{"formula": "wurtzite ZnSe", "sg": "P63mc", "xc": "LDA", "hole effective mass (harmonic mean over directions) [m0]": 0.250, "measured": "ZnSe (F-43m): hole mass = 0.6 m_e (density-of-states)"}
{"formula": "ordered Ga0.5Al0.5Sb", "sg": "Cm", "xc": "GGA-PBE", "hole effective mass (harmonic mean over directions) [m0]": 0.114}
{"formula": "Br1 Cl1 Pd1", "sg": "Cc", "case": "(1,1) superlattice", "xc": "rev-vdW-DF2", "hole effective mass (harmonic mean over directions) [m0]": 1.808}
{"formula": "Mo1 S1 Se1 Te2 W1", "sg": "P3m1", "case": "(2,2) superlattice", "xc": "PBE+D3(BJ)", "remark": "doubtful: the gap is so narrow that the bands may be inverted", "hole effective mass (harmonic mean over directions) [m0]": 1.089}
{"formula": "Li2SrTaNbO7", "sg": "P4/mmm", "case": "2 + 2 superlattice", "xc": "LDA", "hole effective mass (harmonic mean over directions) [m0]": 1.709}
{"formula": "TaNbN2", "sg": "Imm2", "case": "1 + 1 superlattice", "xc": "GGA-PBEsol", "hole effective mass (harmonic mean over directions) [m0]": 0.169}
{"formula": "cubic LaAlO3", "sg": "Pm-3m", "xc": "GGA-PBEsol", "remark": "doubtful", "hole effective mass (harmonic mean over directions) [m0]": 0.884}
{"formula": "ordered Ge0.5Si0.5O2", "sg": "Pmn21", "xc": "r²SCAN", "hole effective mass (harmonic mean over directions) [m0]": 1.281}
{"formula": "ZrBr2Cl2", "sg": "P-1", "case": "1 + 1 superlattice", "xc": "LDA", "remark": "doubtful", "hole effective mass (harmonic mean over directions) [m0]": 1.180}
{"formula": "CuAu-ordered GaAlAs2", "sg": "P-4m2", "xc": "GGA-PBEsol", "hole effective mass (harmonic mean over directions) [m0]": 0.150}
{"formula": "Cl4 Zr1", "sg": "P2/c", "xc": "vdW-DF-cx", "remark": "doubtful", "hole effective mass (harmonic mean over directions) [m0]": 1.892}
{"formula": "Hg2 Mg1 S4 Zn1", "sg": "P3m1", "case": "(1,1) superlattice", "xc": "GGA-PBEsol", "hole effective mass (harmonic mean over directions) [m0]": 0.228}
{"formula": "CuAu-ordered GaP0.5As0.5", "xc": "GGA-PBEsol", "hole effective mass (harmonic mean over directions) [m0]": 0.144}
{"formula": "Ge2 O8 Si1 Sn1", "sg": "P1", "case": "(2,2) superlattice", "xc": "GGA-PBEsol", "hole effective mass (harmonic mean over directions) [m0]": 3.526}
{"formula": "Al2 As1 B2 N2 P1", "sg": "P3m1", "case": "(3,3) superlattice", "xc": "GGA-PBE", "hole effective mass (harmonic mean over directions) [m0]": 0.327}
{"formula": "Hf2SnSiO8", "sg": "P-1", "case": "1 + 1 superlattice", "xc": "GGA-PBE", "hole effective mass (harmonic mean over directions) [m0]": 2.103}